PET-OMat-S (machine-learned potential) run on La3Ni2Ge2 (Immm) finished: formation energy = -0.7 eV per atom
MACE-MPA-0 (machine-learned potential) run on SrSiO₃ (Pna2₁) finished: formation energy = -3.1 eV per atom [measured: SrSiO3 (C2/c): formation enthalpy = -1633.9 kJ/mol (298 K)]
r²SCAN+rVV10+SOC run on K₂RbI₃ (Immm) (remark: doubtful: it includes the strain energy of another functional's geometry) finished: formation energy = -1.9 eV per atom
PBEsol run on Sc₃Se (I-4) finished: formation energy = -0.8 eV per atom